Simulation summary

With LAK ΔSCF on r2SCAN geometries, we obtain for a Zn atom (with a share of the trapped electrons; neighbours O at 1.95, 1.95 and 2.04 Å; nearest metal Zn at 2.51 Å; 1.44 Å from the defect) at an O vacancy (charge 0; the missing O was bonded to 1 In, 1 Ga and 2 Zn; nearest metals Zn at 1.4 Å, Zn at 1.7 Å, In at 2.3 Å, Ga at 2.7 Å and Ga at 3.1 Å) in amorphous phase of InGaZnO4 (3 K/ps quench) (remark: not checked against measurements; a learned potential made the glass; includes a lasting rearrangement of the glass) a Zn 2p binding energy relative to the average for zinc in the defect-free film of -0.34 eV.